Computed values

## MoSi2-type Ti₂Pd (I4/mmm), rhodium substituting for titanium (Rh_Ti), site fraction 1/18
MS-PBEl results
remark: doubtful: it includes the strain energy of another functional's geometry
substitution energy E_sub: 0.04 eV

## CaZn₇O₈ (P3m1), sulfur substituting for oxygen (S_O) (site 1 of 4), S doping level: 12.5%
HSE results
theoretical maximum gap around the Fermi energy: 2.559 eV
theoretical energy of the lowest unoccupied state relative to the highest occupied state: 2.559 eV

## Ga5As4Sb (I-4)
HSE results
theoretical maximum gap around the Fermi energy: 1.113 eV
theoretical energy of the lowest unoccupied state relative to the highest occupied state: 1.113 eV

## Sb2S2Te (R3m)
HISS results
theoretical energy band gap: 1.12 eV

## Mg₂Y₃Au₃Zn(0 1 0) slab (Amm2), 19.5 Å thick layer
optB88-vdW results
work function: 2.89 eV

## NbWTi₂O₈ (Cmm2), neutral hydrogen interstitial (Hᵢ), calculated in a cell of 24 atoms
HSE results
N(E) within ~0.4 eV of EF: 0.312 states/eV per atom

## Cu₂HgSnTe₄ (I4̄2m), tungsten substituting for tin (W_Sn), site fraction 1/4
r²SCAN+rVV10 results
substitution energy E_sub: 2.45 eV

## Ca₂ScO₃, (001) thin film, ~10 Å slab cut parallel to {110} of the cubic parent structure, with Mg occupying the outermost Ca sites
HLE17 results
theoretical energy band gap: 0.00 eV

## Pd₄Au₅(0 0 1) slab (Immm), 11.9 Å thick layer
r²SCAN results
average distance from each atom to its closest neighbor: 2.806 Å
slab thickness d between the centres of the outermost atoms: 10.11 Å
closest atom–atom distance: 2.793 Å

## CaPdAgSi₂, (100) thin film, ≈10-Å-thick layer
GGA-PBEsol results
a-axis lattice constant: 4.210 Å
unit cell dimension b: 10.01 Å
average distance from each atom to its closest neighbor: 2.541 Å
thickness t measured between outermost atomic centres: 8.892 Å

## IrAu₈(1 1 0) slab (I4/mmm), 6.1 Å thick layer
r²SCAN+SOC results
N(E) within ~0.2 eV of EF: 0.583 states/eV per atom

## GdPdIn(101̄0) slab (P6̄2m), 19.7 Å thick layer
GGA-PBEsol results
N(E) within ~0.2 eV of EF: 0.894 states/eV per atom
spin polarization around the Fermi energy: -14.58 %
max. atomic spin moment ms: 7.015 μ_B

## Co₂PtNi (I4/mmm), neutral platinum monovacancy (V_Pt), 36-atom cell, chemical potentials of the pure elements
r²SCAN results
formation energy: 2.48 eV

## Ti6CSb2 (Fm-3m), (101) surface, 4.8 Å film
HISS results
ionization energy: 4.38 eV

## ZrCo2BSi (I4mm), Ga substituting for B, 1 in 5
r²SCAN results
a-axis lattice constant: 3.650 Å
cell length c: 9.125 Å
average nearest-neighbor distance at the 5-coordinate dopant site: 2.289 Å
per-atom volume change ΔV/V0: 3.910 %

## V₂Ni₃(0 0 1) slab (Cmcm), 8.2 Å thick layer
r²SCAN results
surface energy: 2.44 J/m^2

## La₂AsTe(1 1 0) slab (P4/mmm), 9.4 Å thick layer
r²SCAN results
remark: doubtful
N(E) within ~0.2 eV of EF: 0.326 states/eV per atom

## CoNiInSb (Pmma), neutral B interstitial, 32-atom cell
r²SCAN results
N(E) within ~0.4 eV of EF: 0.516 states/eV per atom
spin polarization around the Fermi energy: -18.44 %
max. atomic spin moment ms: 1.258 μ_B

## Pd₃Bi₃Sb (R3̄), lead substituting for bismuth (Pb_Bi), site fraction 1/12
HSE results
remark: doubtful: it includes the strain energy of another functional's geometry
substitution energy E_sub: -0.05 eV

## NbW2Ge2Si4 (I4mm)
r²SCAN results
a-axis lattice constant: 3.264 Å
cell length c: 24.20 Å
ρ_calc: 9.252 g/cm³
average distance from each atom to its closest neighbor: 2.626 Å
closest atom–atom distance: 2.578 Å

## Y₃CuZnAg (I4/mmm)
r²SCAN results
N(E) within ~0.4 eV of EF: 0.706 states/eV per atom

## KCu₂TaSe₄ (Pm)
HSE results
theoretical maximum gap around the Fermi energy: 2.547 eV
theoretical energy of the lowest unoccupied state relative to the highest occupied state: 2.547 eV

## CuSn2 (Fm-3m), (111) surface, 7.4 Å film
GGA-PBEsol results
theoretical energy band gap: 0.00 eV

## TaPt(1 0 1) slab (P4/mmm), 9.2 Å thick layer
HSE12s results
theoretical energy band gap: 0.00 eV
expt.: bulk TaPt (phase not stated): band gap 0 eV (a metal, no gap)